Simulation summary

Sc2MnMoO6 in R3 by PBEsol (remark: doubtful: two programs disagree under PBEsol) -> reflectance at 589 nm 12.78 %, k at 589 nm 0.818, k at 193 nm 1.231
NaCd2InS4 in I-42m by HSE06 -> reflectance at 589 nm 16.52 %, refractive index at 589 nm 2.369, k at 589 nm 0.000, refractive index at 193 nm 2.623, k at 193 nm 1.374
V3GeO8 in Immm by r²SCAN -> reflectance at 589 nm 28.83 %, refractive index at 589 nm 3.277, k at 589 nm 0.351, refractive index at 193 nm 2.307, k at 193 nm 1.213
Ba2Sr2IrS6 in R32 by r²SCAN -> reflectance at 589 nm 20.72 %, refractive index at 589 nm 2.666, k at 589 nm 0.113, refractive index at 193 nm 2.138, k at 193 nm 1.439
Ag4TeSeS4 in Cm by BEEF-vdW -> reflectance at 589 nm 40.16 %, refractive index at 589 nm 3.151, k at 589 nm 1.958, refractive index at 193 nm 1.235, k at 193 nm 1.532
Pt9CuIn2 in P4/mmm, neutral Pt vacancy (site 4 of 4), 24-atom cell by r²SCAN -> reflectance at 589 nm 66.55 %, refractive index at 589 nm 2.839, k at 589 nm 4.383, refractive index at 193 nm 1.621, k at 193 nm 1.730
Ba3SrSnS5 in Cm by PBEsol (remark: doubtful) -> reflectance at 589 nm 18.75 %, refractive index at 589 nm 2.527, k at 589 nm 0.021
BaSrIr2O6 in P3m1 by PBEsol -> reflectance at 589 nm 14.14 %, refractive index at 589 nm 2.204, k at 589 nm 0.036, refractive index at 193 nm 1.876
Pt2CoAl3 in P4/mmm by r²SCAN -> reflectance at 589 nm 45.70 %, refractive index at 589 nm 2.911, k at 589 nm 2.480, refractive index at 193 nm 2.306, k at 193 nm 1.784
Zn4SbP3I4 in Cm by r²SCAN+D3(BJ) -> reflectance at 589 nm 22.73 %, refractive index at 589 nm 2.811, k at 589 nm 0.163, refractive index at 193 nm 1.664, k at 193 nm 1.828
BaCoS2O8 in C2/m by HSE06 -> reflectance at 589 nm 5.058 %, refractive index at 589 nm 1.580, k at 589 nm 0.000, refractive index at 193 nm 1.711, k at 193 nm 0.014
cubic mercury telluride in F-43m, Sb atom occupying a Hg lattice site, doped with 25% antimony by mBJ -> reflectance at 589 nm 40.34 %, refractive index at 589 nm 3.226, k at 193 nm 1.563
CoAg3TiAl3 in P2 by PBEsol -> reflectance at 589 nm 60.23 %, refractive index at 589 nm 3.485, k at 589 nm 3.865, refractive index at 193 nm 1.075, k at 193 nm 1.928
MoCu5 in P2/m by optPBE-vdW -> reflectance at 589 nm 52.09 %, refractive index at 589 nm 3.584, k at 589 nm 2.986, refractive index at 193 nm 1.456, k at 193 nm 1.926
Cs2AgCuBr5Cl in I4mm by PBEsol -> reflectance at 589 nm 16.68 %, refractive index at 589 nm 1.359, k at 589 nm 0.980, refractive index at 193 nm 2.232, k at 193 nm 0.653
zincblende boron nitride, Cl atom occupying a N lattice site, 1 in every 16 substituted by SCAN -> reflectance at 589 nm 19.67 %, refractive index at 589 nm 1.835, k at 589 nm 1.049, refractive index at 193 nm 2.310, k at 193 nm 0.119
Sn2SeTe in I4_1/amd by r²SCAN -> reflectance at 589 nm 69.12 %, refractive index at 589 nm 4.318, refractive index at 193 nm 1.292, k at 193 nm 1.446
LaCuO3 in R-3c by r²SCAN -> reflectance at 589 nm 43.96 %, refractive index at 589 nm 1.226, k at 589 nm 1.948, refractive index at 193 nm 1.977, k at 193 nm 1.053
CuCrO4 in Cmcm by PBEsol -> reflectance at 589 nm 32.29 %, refractive index at 589 nm 3.015, k at 589 nm 1.300, refractive index at 193 nm 1.083, k at 193 nm 1.383
vanadium monoselenide in Pnma by MS-B86bl -> reflectance at 589 nm 46.82 %, refractive index at 589 nm 3.357, k at 589 nm 2.503, refractive index at 193 nm 1.753, k at 193 nm 2.330
MgInGa4O8 in F-43m by r²SCAN -> reflectance at 589 nm 5.548 %, refractive index at 589 nm 1.008, k at 589 nm 0.487, refractive index at 193 nm 2.326, k at 193 nm 0.403
Sc2SnO2 in I4/mmm by MGGAC -> reflectance at 589 nm 21.16 %, refractive index at 589 nm 2.183, k at 589 nm 0.971, refractive index at 193 nm 1.330, k at 193 nm 1.111
AuAgF6 in R-3 by PBEsol (remark: doubtful) -> reflectance at 589 nm 46.34 %, k at 589 nm 1.920, k at 193 nm 0.662
Ag6GeSO8 in I4_1/amd by PBEsol -> reflectance at 589 nm 23.29 %, refractive index at 589 nm 2.709, k at 589 nm 0.608, refractive index at 193 nm 2.004, k at 193 nm 0.874
D03 WTa3 by MS2 (remark: doubtful) -> reflectance at 589 nm 49.46 %, refractive index at 589 nm 2.933, k at 589 nm 2.783, k at 193 nm 3.643
Sc3PdPt2Sn3 in P-62m by r²SCAN -> reflectance at 589 nm 53.62 %, refractive index at 589 nm 4.105, k at 589 nm 3.057, refractive index at 193 nm 1.511, k at 193 nm 2.251
NiRh2S4 in Fd-3m by PBEsol -> reflectance at 589 nm 48.15 %, refractive index at 589 nm 3.913, k at 589 nm 2.459, refractive index at 193 nm 1.821, k at 193 nm 1.798
lead hafnate in R-3c by HSE06+BSE -> reflectance at 589 nm 20.79 %, refractive index at 589 nm 2.676
Na6S2O9 in I4/mmm, N substituting for O (6-fold site), 1 in 18 by r²SCAN -> reflectance at 589 nm 4.926 %, refractive index at 589 nm 1.570, k at 589 nm 0.006, refractive index at 193 nm 1.619, k at 193 nm 0.103
WMoSiGe3 in Amm2 by PBEsol -> reflectance at 589 nm 57.09 %, refractive index at 589 nm 5.889, k at 589 nm 2.728, refractive index at 193 nm 2.236, k at 193 nm 4.062
BaPtAuAsSb in P4/nmm by PBEsol -> reflectance at 589 nm 45.04 %, refractive index at 589 nm 2.801, k at 589 nm 2.437, refractive index at 193 nm 1.594, k at 193 nm 1.980
Ag4TeSe5 in I4/m by PBEsol -> reflectance at 589 nm 63.38 %, refractive index at 589 nm 2.522, k at 589 nm 3.892, refractive index at 193 nm 1.091, k at 193 nm 1.606